DFT results

Compound	Case	Method	Remark	Result
gaseous di-sec-butylamine (HNsBu2)	C atom (bonded to H, N and 2 C; one of 2 alike), isolated-molecule calculation	r2SCAN on r2SCAN+rVV10 geometries	-	atoms-in-molecules (AIM) charge on C in the ground state 0.39 e; atoms-in-molecules (AIM) charge on C with the core vacancy present and its charge counted -0.72 e
dried amorphous SiO2, with strained, exposed Si and 1.4 free OH per nm²	C atom (in CH3AlCl; bonded to 3 H and Al) of reacted AlMe2Cl (split into CH3AlCl (on O) and CH3 (on Si)), coverage 0.69 per nm²	r2SCAN on r2SCAN+rVV10 geometries	one small patch, and a learned potential made the glass; the surface is metastable, as it has a lower form; other products may be lower	atoms-in-molecules (AIM) charge on C in the ground state -0.71 e; atoms-in-molecules (AIM) charge on C with the core vacancy present and its charge counted -1.40 e; adsorbate's uptake of Bader electrons in response to core ionisation (overstates the charge transfer) 0.10